Calculations on SrCoCl₄ (space group I4₁/a) with HSE06 hybrid DFT yield a theoretical band gap of 4.78 eV.
Calculations on Hf6AuSn2 (space group P-62m) with r2SCAN meta-GGA yield a worst-axis ρ0λ of 63.1 ×10⁻¹⁶ Ω m².